With DFT (r2SCAN), we obtain for Cu on Ga's site next to S on As's site in zinc-blende GaAs in F-43m (charge -1) (remark: such values missed their lab check, which had only other elements; one k-point can split like atoms by about 0.3 eV) a Ga 2p core-electron binding energy shift ΔCEBE referenced to defect-free bulk (initial-state model, mean of 3 atoms at a distance of 3.0 Å from the defect centre) of 0.22 eV and a Ga 2p core-electron binding energy shift ΔCEBE referenced to defect-free bulk (initial-state model, mean of 6 atoms at a distance of 4.2 Å from the defect centre) of -0.38 eV.
With DFT (r2SCAN), we obtain for N on P's site next to S on P's site in zinc-blende GaP in F-43m (charge +1) (remark: such values missed their lab check, which had only other elements; one k-point can split like atoms by about 0.3 eV) a ΔEB(Ga 2p) w.r.t. perfect bulk (initial-state approx., 1 atom, 4.2 Å from defect center) of 0.80 eV and a P 2p core-electron binding energy shift ΔCEBE referenced to defect-free bulk (initial-state model, mean of 3 atoms at a distance of 5.0 Å from the defect centre) of 0.20 eV.